With optB88-vdW, we obtain for ordered In0.75Ga0.25Se0.5S0.5 in R3m (+3% uniaxial strain along [11-20]) (remark: without LO-TO splitting) a top optical phonon of 273 cm⁻¹.
Calculations on hafnium triselenide (HfSe3) in P2_1/m with r²SCAN+D3(BJ) yield a volume of 23.6 Å³ per atom.